rev-vdW-DF2 run on cyclo-CH2CH2CH2CH2CH2 adsorbed on Mo(321) finished: nearest-neighbour C_ads–Mo_surf distance = 2.65 Å, nearest-neighbour H_ads–Mo_surf distance = 2.16 Å, r_max(C–C), adsorbate-internal bonds = 1.55 Å